Computed values

[GW (G0W0 from r²SCAN)] Ta2O5 (tantala) (Pmmn, orthorhombic): calculated energy gap = 3.87 eV [measured: Ta2O5 (phase not stated): band gap = 4.0 eV (n-type)]
[DFT-HSE06] La6Cu3Ni (Amm2, orthorhombic), +1% uniaxial strain along [010]: calculated energy gap = 0.00 eV
[DFT (LDA)] InAl3P3Sb (R3m): calculated energy gap = 0.46 eV
[PBE0] AcBr2I (Cmcm, orthorhombic): calculated energy gap = 4.53 eV
[DFT-PBEsol] ordered Cd0.6Zn0.4Se0.6S0.2Te0.2 (Cm, monoclinic): calculated energy gap = 0.35 eV
[rVV10] AlGaTe3 (Cmc21): calculated energy gap = 0.56 eV
[OFR2] Ta2W2S7Se (P3m1): calculated energy gap = 0.00 eV
[N12-SX] MgZrRhIn (F-43m, cubic): calculated energy gap = 0.00 eV
[DFT-PBEsol] Cd3BeSeTe3 (Pmm2, orthorhombic), on the lattice of Hg3BeSeTe3: calculated energy gap = 0.89 eV
[M05-2X] Be3ZnSe4 (P-43m, cubic), +0.5% biaxial strain in the (110) plane: calculated energy gap = 5.67 eV
[DFT-HSE06] BaSb2Al2O7 (R32, rhombohedral): calculated energy gap = 4.44 eV
[HISS] Al3Ga2Sb2As3 (Cm), +0.5% biaxial strain in the (001) plane: calculated energy gap = 1.73 eV